Q: What does TM give for ZrIn$_{3}$ in I4/mmm, No. 139 (remark: doubtful: it includes the strain energy of another functional's geometry)?
A: The formation enthalpy is -0.3 eV per atom.

Q: What does vdW-DF give for TiWRu$_{6}$Al$_{4}$ in Pmmm, No. 47 (1 + 1 superlattice) (remark: doubtful: it includes the strain energy of another functional's geometry)?
A: The formation enthalpy is -0.6 eV per atom.

Task: estimate the SCAN result for B2 PtAl.
Answer: formation enthalpy -1.2 eV per atom
Experiment gives PtAl (P213) a formation enthalpy of -47.95 kcal/mol, or -1.04 eV/atom (298 K).

Q: What does DFT (LDA) give for Pt$_{2}$NiGa in I4/mmm, No. 139 (remark: doubtful: it includes the strain energy of another functional's geometry)?
A: The formation enthalpy is -0.4 eV per atom.

Task: estimate the vdW-DF-cx result for TiPdAu in Cmme, No. 67 (2 + 2 superlattice) (remark: doubtful: it includes the strain energy of another functional's geometry).
Answer: formation enthalpy -0.6 eV per atom

Q: What does DFT-r2SCAN give for Ni$_{2}$GaSiGe$_{2}$ in P1, No. 1?
A: The formation enthalpy is -0.2 eV per atom.

Task: estimate the PET-MAD-S 1.6 (machine-learned potential) result for Ta3Pt in Pm-3n.
Answer: formation enthalpy -0.4 eV per atom

Q: What does MACE-MPA-0 (machine-learned potential) give for Cu$_{2}$AuGaSe$_{2}$S$_{2}$ in P$\bar{4}$2m, No. 111 (2 + 2 superlattice)?
A: The formation enthalpy is -0.3 eV per atom.

Q: What does DFT-PBEsol give for AlGaTe$_{2}$ in P4/mmm, No. 123 (1 + 1 superlattice)?
A: The formation enthalpy is -0.2 eV per atom.

Q: What does PET-OMat-S (machine-learned potential) give for LaAuCuGaSn in Pma2 (2 + 2 superlattice)?
A: The formation enthalpy is -0.6 eV per atom.

Q: What does MACE-MPA-0 (machine-learned potential) give for NpAlGa in P6/mmm, No. 191 (2 + 2 superlattice)?
A: The formation enthalpy is -0.1 eV per atom.

Task: estimate the DFT-PBEsol result for NbS in P-6m2.
Answer: formation enthalpy -1.1 eV per atom